Compound  Symmetry  System  Functional  Remark  Result
TiAlN2  I41/amd, #141  Ga_Ti, atomically ordered alloy  optB86b-vdW on r2SCAN geometries  not checked against measurements  dissolution energy of Ga with elemental bulk Ga and Ti as reference states 3.72 eV
bixbyite In2O3(111) ALD starting surface with 3.4 bridging hydroxyls (OH) per nm²  -  reaction O-H* + SnCl4 → O-SnCl3* + HCl (first ligand exchange), 1.78 nm² simulation cell  rev-vdW-DF2//r2SCAN+rVV10  r2SCAN+rVV10 missed its lab check on barriers; a lower path may exist  activation barrier relative to the adsorbed state 1.27 eV; TS energy vs. separated reactants -0.27 eV; energy barrier of the reverse surface reaction, from adsorbed products 0.35 eV; maximum uphill energy along the full pathway through desorption, from any state to any later one 1.34 eV